Computed values

With DFT-PBEsol, we obtain for the (110) surface of zinc-blende ZnS (F-43m) (7.6 Å film) a surface energy γ of 0.52 J m⁻².

With DFT-PBEsol, we obtain for a neutral H interstitial in HfSiSe (P4/nmm) (24-atom cell, from the pure elements) (remark: doubtful: it includes the strain energy of another functional's geometry) a defect formation energy of 0.73 eV.

Calculations on the neutral molybdenum self-interstitial in ordered Mo$_{0.5}$W$_{0.5}$S$_2$ (No. 187) (biaxial ε$_∥$ = -1% on (0001), 24 atoms/cell) with DFT-r2SCAN (remark: doubtful) yield a net μ$_{spin}$ per cell of 0.472 μ_B and a highest spin magnetic moment among all atomic sites of 0.313 μ_B.

With DFT-PBE, we obtain for a substitutional oxygen impurity at the nitrogen site (next to 4 Sc and 2 Y) in ScYN$_2$ (No. 123) (1 of 16 replaced) a calculated energy separation between the highest filled and lowest empty states of 0.000 eV.

Calculations on a sheet of WSTe (R3m) (4 layers) with PBE+D3(BJ) yield a cleaving energy of 0.88 J m⁻².

With MACE-MPA-0 (machine-learned potential), we obtain for a 2D form of ordered GeTe$_{0.25}$S$_{0.75}$ a mixing energy relative to isostructural GeS and GeTe sheets of 25.93 meV/atom.

With DFT-r2SCAN, we obtain for TaPb$_2$YO$_6$ (No. 38) (remark: doubtful: it includes the strain energy of another functional's geometry) a heat of formation of -2.53 eV atom⁻¹.

Calculations on an alpha-ytterbium dihydride(100) slab (slab thickness = 11.3 Å) with r²SCAN+rVV10 (remark: doubtful: it includes the strain energy of another functional's geometry) yield a surface energy γ of 0.96 J m⁻².

With PBE+D3(BJ), we obtain for the (11-20) surface of GaAlAsBi (R3m) (4.3 Å film) an electron affinity (EA) of 3.63 eV.

Calculations on a 2D form of ordered GeS$_{0.5}$Se$_{0.25}$Te$_{0.25}$ (No. 6) (layer count 2) with rev-vdW-DF2 (remark: doubtful) yield an E$_{vac}$ − E$_{VBM}$ of 4.24 eV.

Calculations on an ordered LiMg$_{0.5}$Cd$_{0.5}$(110) slab (No. 225) (slab thickness = 11.8 Å) with PW91 (remark: doubtful: it includes the strain energy of another functional's geometry) yield a surface energy γ of 0.63 J m⁻².

Calculations on HfTe2 (P-3m1) with vdW-DF2 yield a DOS near E$_F$ (about ±0.4 eV) of 0.263 states/eV per atom.

With RPBE, we obtain for ordered Rb$_{0.5}$K$_{0.5}$HInBP$_2$O$_9$ (No. 1) (remark: doubtful: it includes the strain energy of another functional's geometry) an alloy formation enthalpy from the P-1 parent compounds KHInBP$_2$O$_9$ and RbHInBP$_2$O$_9$ of 0.380 meV/atom.

With optB88-vdW, we obtain for a substitutional antimony impurity at the tungsten site (site 2 of 4) in ordered WSe$_{0.25}$Te$_{1.75}$ (No. 156) (1 of 12 replaced) (remark: doubtful: it includes the strain energy of another functional's geometry) an energy of substitution of 2.21 eV.

Calculations on ordered W$_{0.5}$Mo$_{0.5}$SO (No. 65) with PET-MAD-S 1.6 (machine-learned potential) yield a volume of 14.4 Å³ per atom.

Calculations on the (11-20) surface of CdHgZnS3 (P3m1) (8.0 Å film) with DFT-PBE (remark: doubtful: it includes the strain energy of another functional's geometry) yield a surface energy γ of 0.22 J m⁻².

In the lab, bulk BN (phase not stated) shows a band gap of 6.0 eV (indirect). Calculations on the (11-20) surface of w-BN (P63mc) (7.7 Å film) with non-SCC DFTB+LJ (tight binding) yield a calculated E$_{gap}$ of 4.62 eV.

With DFT-PBE, we obtain for Sc2InAlGaN5 (Imm2) (remark: doubtful: it includes the strain energy of another functional's geometry) a heat of formation of -0.86 eV atom⁻¹.

With DFT (LDA), we obtain for TiSi3O8 (Immm) (remark: doubtful: it includes the strain energy of another functional's geometry) an alloy formation enthalpy from the P42/mnm parent compounds TiO$_2$ and SiO$_2$ of 65.63 meV/atom.

With DFT-PBEsol, we obtain for WC (Immm) (under -1.5% of biaxial strain in the (110) plane) a DOS near E$_F$ (about ±0.4 eV) of 0.492 states/eV per atom.

With DFT-PBE, we obtain for a substitutional arsenic impurity at the antimony site in trigonal cesium antimony chloride (No. 150) (1 of 4 replaced) (remark: doubtful: it includes the strain energy of another functional's geometry) an energy of substitution of 0.76 eV.

Calculations on a sheet of Bi2Sb2S3Te3 (Cm) (1 layer) with SCAN yield an E$_{vac}$ − E$_{VBM}$ of 5.58 eV.

Calculations on a Ni$_6$SiSe$_2$(100) slab (No. 107) (slab thickness = 3.5 Å) with DFT-PBE yield an electron work function of 4.43 eV.

Calculations on a Ta$_3$CN$_2$(010) slab (No. 44) (slab thickness = 4.5 Å) with DFT-r2SCAN yield a DOS near E$_F$ (about ±0.2 eV) of 0.893 states/eV per atom.

Calculations on CdCaF$_4$ (No. 123) with DFT-PBE yield a volume of 13.9 Å³ per atom.

With WC, we obtain for the (010) surface of SnGe4STe4 (Cm) (4.2 Å film) (remark: doubtful: it includes the strain energy of another functional's geometry) a surface energy γ of 0.28 J m⁻².

Calculations on ScIn5Y2N8 (Pm) with DFT-r2SCAN yield a conduction-band effective mass of 0.15 m_0.

Calculations on a rocksalt yttrium antimonide(001) slab (slab thickness = 12.2 Å) with revPBE yield an electron work function of 3.79 eV.

Calculations on a substitutional gallium impurity at the tin site in cadmium tin arsenide (CdSnAs$_2$) (No. 166) (1 of 7 replaced) with DFT-PBEsol yield an energy of substitution of 0.21 eV.

Experiment gives SiO2 (phase not stated) a mean surface energy of 0.307 J/m² (silica). With non-SCC DFTB (tight binding), we obtain for a rutile-type silica(110) slab (slab thickness = 9.0 Å) a surface energy γ of 0.68 J m⁻².

With DFT-PBE, we obtain for ordered Cd$_{0.75}$Zn$_{0.25}$Se (No. 215) a volume of 28.1 Å³ per atom.

Calculations on Ni$_4$Pd$_3$Pt$_2$Fe$_3$ (No. 10) with DFT-PBEsol yield a DOS near E$_F$ (about ±0.4 eV) of 0.916 states/eV per atom, a spin polarization near the Fermi level of -51.70 % and a highest spin magnetic moment among all atomic sites of 3.094 μ_B.